{"formula": "monoclinic K₂SnCl₆", "xc": "PET-OMAD-S (machine-learned potential)", "relative energy E_rel (reference: P4/mnc structure) [meV atom⁻¹]": -4.08}